DFT results

With r2SCAN, we obtain for Ti at the Σ3 (112) symmetric tilt boundary with a [1-10] tilt axis in fcc iridium (Ir-site substitution, solute areal density 5.52 nm⁻²) (remark: the solute's site lies off the boundary plane) a shortest Ti–Ir interatomic distance of 2.67 Å, a minimum Ti–Ti separation of 2.72 Å, a q_Bader(Ti solute) of 1.53 e and a segregation-induced normal expansion of the grain boundary, relative to the undecorated boundary of -0.01 Å.